Simulation summary

Ni2Sn3 (R-3c), (0001)-oriented surface, d_slab = 10.9 Å
functional: DFT-LDA
theoretical band gap: 0.00 eV

C15 TiCr2
functional: DFT (PBEsol)
electronic DOS in a window of about ±0.4 eV centered on the Fermi energy: 0.664 states/eV per atom

Ba4Se2IBr (P2/m), neutral H in an interstitial position (H_i), pure-element reservoirs, 32-atom supercell
functional: PET-OMAD-S (machine-learned potential)
formation enthalpy: -0.51 eV

Ti6CN3 (P2_1/m)
functional: SCAN+rVV10
remark: doubtful: it includes the strain energy of another functional's geometry
ΔE_f: -1.48 eV atom⁻¹

MgSc2ZrO (P4/mmm)
functional: HISS
electronic DOS in a window of about ±0.4 eV centered on the Fermi energy: 0.505 states/eV per atom

La3Ti2N6 (I4/mmm), (101)-oriented surface, d_slab = 7.7 Å
functional: DFT-LDA
remark: doubtful: it includes the strain energy of another functional's geometry
specific surface energy: 1.46 J/m2

In2B2PAs3 (Cm), (010) surface, 3.7 Å film
functional: DFT-LDA
remark: doubtful: it includes the strain energy of another functional's geometry
specific surface energy: 0.38 J/m2

Sb2AsS2 (C2/m), Sb-site Fe (Fe_Sb) (3-fold site), 1/12 substitution
functional: rVV10
total magnetic moment per cell: 1.007 μ_B
largest local spin magnetic moment μ_spin: 1.259 μ_B

Ba3MgY3Se8 (R-3m), Se-site P (P_Se) (6-fold site), 1/16 substitution
functional: hybrid DFT (HSE06)
substitutional energy: 0.66 eV

Ba2NH (P-3m1)
functional: DFT (PBEsol)
elastic stiffness c44: 18.75 GPa
Poisson's ratio ν_H in the Hill approximation: 0.258
aggregate compressional wave velocity V_P: 3.326 km/s
polycrystalline shear wave velocity: 1.899 km/s
Debye temperature from elastic constants: 224.7 K

Ba7Sr4Ca (P-3m1)
functional: hybrid DFT (HSE06)
theoretical band gap: 0.00 eV

CoCl3 (R-3), 2D form, 2 ML
functional: HSE12s
ionization energy: 8.50 eV

Ti2TaGe (P4/mmm), Ge-site Pb (Pb_Ge), 1/8 substitution
functional: DFT (PBEsol)
electronic DOS in a window of about ±0.4 eV centered on the Fermi energy: 0.816 states/eV per atom

Zr3Ta2Ge3 (P6_3/mcm), neutral Ta vacancy (V_Ta), 32-atom supercell
functional: MS-B86bl
electronic DOS in a window of about ±0.4 eV centered on the Fermi energy: 0.532 states/eV per atom

ScGe (I41/amd), (101) surface, 7.6 Å film
functional: AM05
remark: doubtful: it includes the strain energy of another functional's geometry
specific surface energy: 1.54 J/m2

Hf2Ti2Se7Te, neutral Ti vacancy (next to 5 Se and 1 Te) in a sheet, 36-atom cell
functional: DFT (r2SCAN)
thickness t measured between outermost atomic centres: 3.546 Å
average outward displacement of the defect's nearest neighbors: -0.235 Å
maximum host-atom displacement Δr_max: 2.244 Å

Zr2TiIr2In3 (Amm2), Zr-site Ta (Ta_Zr), 1/6 substitution
functional: DFT (PBEsol)
remark: doubtful
substitutional energy: 1.22 eV

Nb5W2 (I4/mmm), (100)-oriented surface, d_slab = 8.0 Å
functional: PET-OMat-S (machine-learned potential)
specific surface energy: 2.67 J/m2

HfWSi (Pnma), Ir substituting for W, 1 in 8
functional: HISS
electronic DOS in a window of about ±0.4 eV centered on the Fermi energy: 0.326 states/eV per atom

HgZn6Te7 (P1), neutral antisite Zn on the Te sublattice (Zn_Te) (site 6 of 7), 28-atom supercell
functional: DFT (r2SCAN)
theoretical maximum gap around the Fermi energy: 0.394 eV
theoretical highest occupied to lowest unoccupied eigenvalue gap: 0.394 eV

Ta3Ru4Al (P4/mmm), Zn substituting for Al, 1 in 4
functional: DFT (PBEsol)
electronic DOS in a window of about ±0.4 eV centered on the Fermi energy: 0.651 states/eV per atom

Hf4MoPd (P4/mmm)
functional: DFT (r2SCAN)
lattice parameter a: 3.344 Å
c: 10.33 Å
volumetric mass density: 13.18 g/cc
nearest-neighbor distance averaged over all atoms: 2.859 Å
minimum nearest-neighbour distance: 2.843 Å

La4Y4Sc (I4/mmm), (100) surface, 10.6 Å film
functional: DFT (r2SCAN)
theoretical band gap: 0.00 eV

TaNbB2 (P4/mmm)
functional: PET-OMat-S (machine-learned potential)
energy relative to the composition-weighted average of TaB and NbB in their Fm-3m forms: -0.476 meV/atom

InGaAs2 (I-42m), neutral Ga vacancy (site 2 of 2), 32-atom cell
functional: rev-vdW-DF2
theoretical highest occupied to lowest unoccupied eigenvalue gap: 0.000 eV

MgZnHg4Se6 (Cm)
functional: PET-OMat-S+D3(BJ) (machine-learned potential)
G_Hill: 15.54 GPa
aggregate Young's modulus Y (VRH): 42.19 GPa
highest Γ-point phonon frequency of the simulation cell: 287.7 cm⁻¹
energy relative to the composition-weighted average of MgHg2Se3 and ZnHg2Se3 in their Imm2 forms: 0.848 meV/atom
Poisson's ratio ν_H in the Hill approximation: 0.358
aggregate compressional wave velocity V_P: 3.200 km/s

BaGe7As12 (R-3)
functional: hybrid DFT (HSE06)
theoretical band gap: 1.24 eV

Nb2Ni9Cu (P4/mmm), Cu-site Au (Au_Cu), 1/4 substitution
functional: DFT (r2SCAN)
substitutional energy: 0.28 eV

Zr5TiN6 (C2/m), neutral Zr vacancy (site 3 of 3), 36-atom cell, from the pure elements
functional: r²SCAN+SOC
remark: doubtful: it includes the strain energy of another functional's geometry
formation enthalpy: 2.68 eV

MgCuS2 (P3m1), (11-20)-oriented surface, d_slab = 5.7 Å
functional: MGGAC
electronic DOS in a window of about ±0.2 eV centered on the Fermi energy: 0.799 states/eV per atom

TaNb7Ru (Imm2)
functional: DFT (PBEsol)
mean atomic volume: 16.9 Å³ per atom

SnTiS2Te2 (Imm2)
functional: DFT (PBEsol)
mean atomic volume: 26.5 Å³ per atom